Simulation summary

compound; method; remark; result
SiHN(C(CH3)(NCH3))(CH3) adsorbed on Sc/Si-terminated ScSi(010) (axes c < a < b); rev-vdW-DF2; the program warned about an electronic state; "adsorbate N–Si bond length 2.01 angstrom; adsorbate Si–H bond length 1.59 angstrom"
SiHN(C(CH3)(NCH(CH3)2))(CH(CH3)2) adsorbed on Co/Si-terminated CoSi(100); rev-vdW-DF2; -; "adsorbate N–Si bond length 1.98 angstrom; adsorbate Si–H bond length 1.50 angstrom"
SiH2N(C(CH3)(NCH3))(CH3) adsorbed on Si-terminated MnP-type RhSi(011) (axes b < a < c); rev-vdW-DF2; -; "adsorbate N–Si bond length 1.84 angstrom; d_max(Si-H) within the adsorbate 1.77 angstrom"
SiI2N(C(CH3)(NCH3))(CH3) adsorbed on Co/Si-terminated CoSi2(110); rev-vdW-DF2; some starts fell apart, so it may be short-lived; "adsorbate N–Si bond length 1.86 angstrom; d_max(Si-I) within the adsorbate 2.75 angstrom"
SiHN(C(CH3)(NCH(CH3)2))(CH(CH3)2) adsorbed on Ni-terminated δ-Ni2Si(100) (axes b < a < c); rev-vdW-DF2; -; "adsorbate N–Si bond length 1.79 angstrom; adsorbate Si–H bond length 1.71 angstrom"